Calculated properties

gaseous Ru(acac)2, name: bis(acetylacetonato)ruthenium by binary-encounter-Bethe (BEB) theory on G0W0 levels//ωB97X-D3(BJ) (remark: not checked against measurements) → total electron-impact ionization cross section at 8 eV 0.168 Å², total electron-impact ionization cross section at 10 eV 1.32 Å², total electron-impact ionization cross section at 12 eV 3.12 Å², total electron-impact ionization cross section at 15 eV 6.79 Å², total electron-impact ionization cross section at 20 eV 15.0 Å², total electron-impact ionization cross section at 30 eV 26.8 Å²